crystal	space group	system	lab value	theory	calculated E_g [eV]
Al3Cu4	I4/mmm	+1% uniaxial strain along [001]	unstrained Al3Cu4 (monoclinic): band gap = 0 eV (metallic, no gap)	r²SCAN	0.00
Pb2SnZnSe4	P4/mmm	on the lattice of Pb2SnZnS4	-	HSE	0.00
ZnPb4S3Se2	I4/mmm	-	-	HSE	1.47
Ti2Cu3	I4/mmm	+0.75% shear strain between [001] and [100]	-	HSE	0.00
AlB2-type hafnium diboride	P6/mmm	+1% uniaxial strain along [0001]	unstrained HfB2 (P6/mmm): band gap = 0 eV (a metal, no gap)	WC	0.00
Ga2SeS	P2/m	-	-	PBE0	2.73
PbGeSi4N8	I-4	+3% shear strain between [100] and [001]	-	HSE	3.31
Ge3Pb5	Fmm2	-	-	WC	0.00